DFT results

r2SCAN+rVV10//rev-vdW-DF2 gives the reaction Ir(cod)* → Ir* + cod* on Ir(111) (cod: 1,5-cyclooctadiene) (remark: this method puts whole depositions too far uphill) a reaction energy E_rxn, non-interacting separate adsorbates of 1.34 eV.

r2SCAN + T-matrix and Boltzmann transport predicts that interstitial Mg in 4H-SiC (space group P63mc) (4H polytype, charge +2, no free-carrier scattering, averaged over directions) (remark: this method missed its lab check on dopants that give free carriers; the defect's scattering is probably a little low) has a defect concentration for a 10% reduction in lattice thermal conductivity at 300 K of 1.1e+19 per cm³ and a defect concentration for a 50% reduction in lattice thermal conductivity at 300 K of 2.4e+20 per cm³.

RPBE//rev-vdW-DF2 predicts that the reaction 5 Al(C2H5)3(g) + TiI4(g) → TiAl(s) + 4 Al(C2H5)2I(g) + 7 C2H2(g) + 21/2 H2(g) (remark: this method missed its lab check, putting depositions too far uphill) has an electronic reaction energy ΔEr of 19.43 eV, a Gibbs reaction energy at 200 °C, all gases at 1 bar each of 7.20 eV, a Gibbs reaction energy at 300 °C, all gases at 1 bar each of 5.18 eV and a Gibbs reaction energy at 400 °C, all gases at 1 bar each of 3.13 eV.

r2SCAN + T-matrix and Boltzmann transport gives an interstitial nitrogen atom (N_i) in zinc-blende boron monophosphide (space group F-43m, #216) (charge +1, no free-carrier scattering) (remark: this method missed its lab check on dopants that give free carriers) a lattice thermal conductivity at 300 K for a defect concentration of 1 × 10¹⁷ cm⁻³ of 471 W/(m K), a phonon thermal conductivity at 300 K and a defect density of 1 × 10¹⁸ cm⁻³ of 455 W/(m K), a lattice heat conductivity for 1 × 10¹⁹ defects per cubic centimeter at 300 K of 365 W/(m K), a 300 K lattice thermal conductivity at a defect density of 1E20 cm-3 of 189 W/(m K) and a κph (T = 300 K, n_def = 1 × 10²¹ cm⁻³) of 70.5 W/(m K).

ωB97M-V/SMD//B3LYP-D4 predicts that Si(OH)2F–OSiH3 + H2O (aqueous Si–O cleavage assisted by H2SO4, SiO2 cluster model) (3 further explicit waters, etchant at 1 mol/L, its parts already together, an alternative to the lowest path found, associative path) (remark: this method missed its lab check) has a ΔG‡ at 25 °C (maximum rise in G from the reactants or any prior minimum) of 65.6 kJ mol⁻¹.

r2SCAN ΔSCF on r2SCAN+rVV10 geometries gives a surface Ga atom (bonded to 4 O, and to O of the adsorbate; 1.1 Å below the adsorbate-free surface's top heavy atom) beside the adsorbed product of the step O-WF5* + H2O → O-WF4(OH)* + HF (earlier: WF6 binds at O-H and loses F as HF) on amorphous InGaZnO4 with 6.9 OH per nm² (coverage 0.86 per nm²) (remark: its lab check passed, but had no case like this; one small patch, and a learned potential made the glass; the surface is metastable, as it has a lower form; its calibration, in a metal, may not carry over; the product may have lower forms) a Ga 2p3/2 core-level binding energy (CLBE, from the surface's pre-adsorption vacuum level, aligned to one measured peak) of 1122.34 eV.

r2SCAN+rVV10 gives the band of the O-H stretch of hydrogen-bonded OH bonded to Si (one mode per cell) at the reacting site after the step Hf-O-H* + SiH3(NiPr2) → Hf-O-SiH3* + HNiPr2 (earlier: HfCl4 binds at O-H and loses Cl as HCl, then H2O replaces the grafted group's Cl with OH, releasing HCl (three times)) on low-cristobalite SiO2(101) (single-silanol coverage: 4.9 nm⁻²) (1.6 nm² cell) (remark: the product may have lower forms) an average length of the stretching bonds of 0.980 Å, a Cartesian interatomic force constant along the bond of 40.8 eV/Å² and a length of the H···O hydrogen bond of 1.80 Å.

DFT (LDA) gives a rutile TiO2 supercell (8 formula units) with 1 Be substituting for Ti and 2 F for O (lowest arrangement found, stress-free, space group Cm, the ideal rutile cell's axes a ≤ b) (remark: not checked against measurements) a lattice parameter a of 4.548 Å, a b-axis lattice constant of 4.587 Å, a lattice parameter c of 2.901 Å, a cell volume per formula unit of 30.26 Å³ and a maximum deviation of the cell angles from 90° of 0.5 deg.

r2SCAN + harmonic transition-state theory predicts that a Si dangling bond (backed by two Si and one Ge, a model of the Pb1 centre) near the interface of SiO2/Si0.75Ge0.25(001) interface with the Si0.75Ge0.25 strained to Si (1.0 Å into the Si0.75Ge0.25 from interface 1, total charge 0, reaction: Si• + HF → Si-F + H) (remark: one path at one site in one model; a route with other bond changes is lower; an end point may not be fully relaxed; more than one step, with one saddle converged; the path dips below its start; only H's modes are counted; no tunnelling; not checked against measurements) has a H/D KIE for the forward step at 125 °C of 7.2 and a H/D KIE for the forward step at 400 °C of 3.1.

r2SCAN+rVV10 predicts that AlCl3 adsorption on fluorinated rutile-phase TiO2(110) (5.2 F_t and 5.2 F_br per nm²) (coverage 0.87 per nm², intact) (remark: the gap nearly closes, so it's sensitive to the cell and method; the surface is metastable, as it has a lower form) has a shortest interfacial Al-F bond, adsorbate Al to substrate F of 1.82 Å and a largest Δd(Al-Cl) on adsorption of 0.050 Å.

DFT (r2SCAN) gives hydrogen interstitial (H_i) in a-In-Ga-Zn-O with In:Ga:Zn = 2:1:1 (remark: a learned potential made the glass; not checked against measurements; in r2SCAN it would probably ionise first at some sites) a standard deviation of the easiest single hop's barrier height over sites, for H hopping from metal to metal in charge state -1 of 0.27 eV.

PBE0-D4//rev-vdW-DF2 gives solid Co(C5Me5)2 (molecular crystal, space group Cmce, 2 formula units per primitive cell) (remark: the same calculation in rev-vdW-DF2 missed its lab check on differences between like compounds; melting and decomposition are ignored; this method overstates metal-organics' vapor pressures, on average over tenfold; the crystal has an imaginary mode; a very soft mode may overstate the entropy and pressure) a log₁₀[p_vap(25 °C)/Pa] of 0.4, a log₁₀[p_vap(100 °C)/Pa] of 3.6, a log₁₀[p_vap(150 °C)/Pa] of 5.0, a log₁₀[p_vap(200 °C)/Pa] of 6.2 and a sublimation temperature at 1 Torr vapor pressure of 335 K.